RbLiMgO2 (space group C2/m) | TASK | computed VBM–CBM gap: 5.99 eV
La$_2$SnGe (lanthanum tin germanide) (space group Pm) | r²SCAN | ρ: 6.553 g cm⁻³ | average nearest-neighbor distance ⟨d$_{NN}$⟩: 3.046 Å | average bond length from Sn to its 9 closest atoms: 3.237 Å | average bond length from Ge to its 9 closest atoms: 3.231 Å
RuRh$_4$Al$_5$ intermetallic (space group P4/mmm) | HSE12 | computed VBM–CBM gap: 0.00 eV
LaYO$_2$ (lanthanum yttrium oxide) (space group R$\bar{3}$m), at 3 GPa | GGA-PBEsol (remark: without LO-TO splitting) | maximum zone-center phonon frequency (no LO-TO splitting): 584 cm-1
Al$_3$InP$_2$Sb$_2$ (space group R3m), +1.5% biaxial strain in the (0001) plane | PBEsol+D3(BJ)+SOC | computed lowest direct band-gap energy E$_{dir}$: 0.297 eV
2H-vanadium(IV) telluride, on the lattice of MoTe2 | HSE03 | computed VBM–CBM gap: 0.52 eV
InSbSSe2 (space group P3m1) | LDA | harmonic mean of the directional hole effective masses: 0.473 mₑ | Hill shear modulus: 17.62 GPa | E$_{Hill}$: 46.20 GPa | elastic stiffness constant C$_{11}$: 92.82 GPa | elastic stiffness constant C$_{12}$: 35.90 GPa
rock-salt CdS (space group Fm-3m) | TM | computed VBM–CBM gap: 0.60 eV; vs experimental value: CdS (phase not stated): band gap 2.4 eV (bulk crystal)
rocksalt caesium fluoride (space group Fm$\bar{3}$m), -0.8% uniaxial strain along [001] | GW (G0W0 from PBE) | computed lowest direct band-gap energy E$_{dir}$: 8.570 eV
SrAlSi (space group P4/nmm) | r²SCAN | average volume per atom: 24.1 Å3/atom
ZnMg$_3$Si$_2$O$_8$ (space group Cm), +3% uniaxial strain along [001] | r²SCAN (remark: without LO-TO splitting) | maximum zone-center phonon frequency (no LO-TO splitting): 845 cm-1
ZnCaSSe (space group Pmm2) | r²SCAN (remark: without LO-TO splitting) | maximum zone-center phonon frequency (no LO-TO splitting): 286 cm-1
InPOTeSe$_2$ (space group P1) | r2SCAN+D3(BJ)-ATM | static relative permittivity: 9.8
MgY$_2$Te$_4$ (magnesium yttrium telluride) (space group R$\bar{3}$m) | LDA | average volume per atom: 30.2 Å3/atom
ScGaAlN$_3$ (scandium gallium aluminum nitride) (space group I4mm) | PBE0 | computed lowest direct band-gap energy E$_{dir}$: 2.751 eV
CaSr$_3$S$_4$ (calcium strontium sulfide) (space group P4/mmm), +3% biaxial strain in the (100) plane, other dimensions held | DD-RSH-CAM | computed VBM–CBM gap: 4.32 eV
copper trifluoride (CuF$_3$) (space group C2/m), -2.4% biaxial strain in the (001) plane, other dimensions held | HSE06+D3(BJ) | net magnetization: 0.50 μB/atom
Ba$_2$STe (space group R$\bar{3}$m) | PET-OMAD-S (machine-learned potential) | elastic stiffness constant C$_{44}$: 29.49 GPa | ν (Hill average): 0.266 | longitudinal acoustic velocity (polycrystalline average): 3.592 km/s | speed of sound (shear waves, polycrystal): 2.029 km/s | θ$_D$ from the mean sound velocity: 202.5 K
Cs$_2$CdZnP$_2$ (cesium cadmium zinc phosphide) (space group P$\bar{6}$m2) | r²SCAN | effective mass of electrons: 0.11 mₑ
Ba$_2$TlVO$_6$ (barium thallium vanadium oxide) (space group I4/m), on the lattice of Ba2TlNbO6 | SevenNet-0 (machine-learned potential) | frequency of the lowest Γ-point optical mode (negative values denote imaginary frequencies): -86.08 cm-1
Hf$_2$TeSe$_5$ (space group Pm) | HSE06+D3(BJ) | average volume per atom: 23.4 Å3/atom
MgCdZnS$_3$ (magnesium cadmium zinc sulfide) (space group Imm2) | r²SCAN | ⟨ε$_∞$⟩: 4.823 | mean long-wavelength refractive index: 2.196
TaNb$_2$Au$_6$ intermetallic (space group R$\bar{3}$m) | optB88-vdW | average volume per atom: 17.6 Å3/atom
TaW5Nb2 (space group I4/mmm) | PET-OMat-S (machine-learned potential) | elastic stiffness constant C$_{44}$: 73.58 GPa | ν (Hill average): 0.349 | longitudinal acoustic velocity (polycrystalline average): 4.762 km/s | speed of sound (shear waves, polycrystal): 2.293 km/s | θ$_D$ from the mean sound velocity: 299.4 K